Y2NbVO8 (I-4) by PET-MAD-S 1.6 (machine-learned potential) (remark: doubtful: the cell and its end members may not have kept one structure) -> enthalpy of mixing ΔH_mix from the I41/a end members YNbO4 and YVO4 5.166 meV atom⁻¹